{"compound": "Pt5W", "space_group": "No. 123", "method": "DFT (r2SCAN)", "mean atomic volume [Å³ per atom]": 15.4}
{"compound": "SnRuLa3", "space_group": "No. 221", "method": "optPBE-vdW", "lowest q = 0 optical phonon frequency ν_opt (minus sign if imaginary) [cm^-1]": 36.89}
{"compound": "ZnPt6Fe", "space_group": "No. 123", "method": "SevenNet-l3i5 (machine-learned potential)", "mean atomic volume [Å³ per atom]": 14.9}
{"compound": "SnCs2Cl2At2", "space_group": "No. 139", "system": "pressure: 2 GPa", "method": "hybrid DFT (HSE06)", "relative change in volume ΔV/V0 [%]": -10.85}
{"compound": "orthorhombic Cu2BaSe2", "system": "+3% biaxial strain parallel to (001)", "method": "M06-HF", "strong optical absorption onset E_onset at 10 μm⁻¹ [eV]": 7.319, "reflectance at 589 nm [%]": 12.93, "n(589 nm)": 2.123, "k at 589 nm": 0.000, "n(193 nm)": 2.533, "k at 193 nm": 0.000}
{"compound": "Ti4N3", "space_group": "No. 139", "method": "DFT (LDA)", "mean atomic volume [Å³ per atom]": 10.4}
{"compound": "Hg4Cd2S3Se3", "space_group": "No. 156", "method": "Stillinger-Weber (force field)", "remark": "without LO-TO splitting", "highest optical phonon frequency at Γ [cm^-1]": 344}
{"compound": "Sn5SSe3Te", "space_group": "I4mm", "system": "+2% uniaxial strain along [001]", "method": "PET-OMAD-S (machine-learned potential)", "strain energy [meV/atom]": 2.389, "longitudinal stress in uniaxial tension (+) or compression (−) [GPa]": 1.324}
{"compound": "Co3ZrV2", "space_group": "No. 123", "method": "DFT (r2SCAN)", "remark": "doubtful", "mean atomic volume [Å³ per atom]": 13.4}
{"compound": "PdCo6Au2In3", "space_group": "P3m1", "method": "MACE-MPA-0 (machine-learned potential)", "remark": "doubtful: it relaxed to a cell whose proportions differ from the given one's by over 8%", "E_form [eV atom⁻¹]": 0.19}
{"compound": "As2S3", "space_group": "No. 11", "method": "r²SCAN+D4", "me* [mₑ]": 0.14}
{"compound": "Ag2ZnSiSSe3", "space_group": "Cm", "system": "+2.4% biaxial strain in the (001) plane, other dimensions held", "method": "DFT (PBEsol)", "strain energy [meV/atom]": 10.37, "avg. in-plane stress (+ = tension) [GPa]": 2.985}